Calculated properties

## hexagonal La<sub>2</sub>O<sub>3</sub> [P-3m1, no. 164], Hf at the La position complexed with an interstitial H atom, charge 0, at a 4-fold site of O, Cs symmetry, local vibrational mode: the highest of 5
r²SCAN results
isotope shift of the harmonic wavenumber (D in place of the defect's H): -302.6 cm-1
harmonic H/D wavenumber ratio (D in place of the defect's H): 1.388

## magnesium-doped InAlP<sub>2</sub> (P-4m2) containing 6.8×10²⁰ cm⁻³ of substitutional Mg_Al (6.25% of that sublattice), periodically doped ordered alloy, neutral impurities, r2SCAN cell parameters from before doping, excluding SOC
HSE06 on r2SCAN geometries results
remark: this method missed its lab check
optical effective mass of the holes: 0.634 m_e
unscreened plasma energy: 1.22 eV

## ZnO, Si at the Zn position complexed with an interstitial H atom, spin magnetic moments of 1 and 0 μB in charge states +2 and +1, respectively
HSE results
remark: one charge is never the lowest (negative U); the pair isn't bound at some charges; such energies were too low in their lab check
vertical emission energy if radiative (electron capture at charge +2): 0.20 eV
vertical photoionization energy (hole release from charge +2): 2.34 eV

## amorphous Ga2O3, Ga atom (bonded to 4 O; 3.95 Å from the defect) at an O vacancy holding one H (charge +1; as H on metal; the missing O was bonded to 3 Ga; nearest metals Ga at 1.7 Å, Ga at 1.9 Å, Ga at 2.8 Å, Ga at 2.9 Å and Ga at 3.2 Å)
HSE06 on r2SCAN geometries results
remark: such values missed their lab check; a learned potential made the glass
quadrupole coupling C_Q of ⁷¹Ga: 17.8 MHz

## monolayer boron phosphide on a polar monolayer of CuInP2Se6, 2×2 on 1×1 cells, the polar layer strained to fit, the polar layer's dipole away from boron phosphide, which lies on its side without the Cu
rev-vdW-DF2 results
remark: not checked against measurements
valence band maximum relative to the vacuum above: -5.324 eV
conduction band minimum relative to the vacuum above: -4.848 eV

## rearranged form of amorphous Al2O3 with F, one impact of a neutral 25 eV Ar atom, incident along the normal, aimed at a point 0.1 Å from the middle of the widest gap between the top atoms, on a line that passes 0.39 Å from Al 1.4 Å below the top and 1.55 Å from O 0.9 Å below the top, slab at 0 K, depths below the host's highest atom, negative above it
r2SCAN molecular dynamics results
remark: one trajectory, not a mean; a learned potential made the glass
depth of the projectile (at 1.2 fs): -2.49 Å
depth of the projectile (at 7.1 fs): -1.84 Å
depth of the projectile (at 13 fs): -1.19 Å
depth of the projectile (at 19 fs): -0.56 Å
depth of the projectile (at 25.2 fs): -0.01 Å
depth of the projectile (at 28.2 fs): 0.12 Å

## an Al vacancy near the interface of pseudomorphic Al0.5Ga0.5N on GaN(0001), 6.0 Å into the Al0.5Ga0.5N from interface 2, the N face, (000-1), of GaN against Al0.5Ga0.5N, at a site bonded to 4 N, Fermi level at the VBM of GaN, against fcc Al
HSE results
remark: one site in one model; a broken-symmetry spin state; a hybrid's energy for a metal is a doubtful reference; not checked against measurements
formation energy (charge +1): 9.18 eV

## a-InGaZnO (In:Ga:Zn = 1:1:4), nearest metal to an H on metal at an O vacancy holding one H (charge +1)
r2SCAN ΔSCF results
remark: not checked against measurements; a learned potential made the glass; without the cell's charged background, about 0.2 eV higher per unit of positive charge; some sites include a lasting rearrangement of the glass
core-level Ga 2p binding-energy shift (relative to its element's mean in the defect-free film, mean over 8 sites where that is Ga): 0.35 eV
core-level Ga 2p binding-energy shift (relative to its element's mean in the defect-free film, lowest of 8 sites where that is Ga): 0.09 eV
core-level Ga 2p binding-energy shift (relative to its element's mean in the defect-free film, highest of 8 sites where that is Ga): 0.61 eV
core-level Zn 2p binding-energy shift (relative to its element's mean in the defect-free film, mean over 9 sites where that is Zn): 0.46 eV
core-level Zn 2p binding-energy shift (relative to its element's mean in the defect-free film, lowest of 9 sites where that is Zn): 0.14 eV
core-level Zn 2p binding-energy shift (relative to its element's mean in the defect-free film, highest of 9 sites where that is Zn): 0.97 eV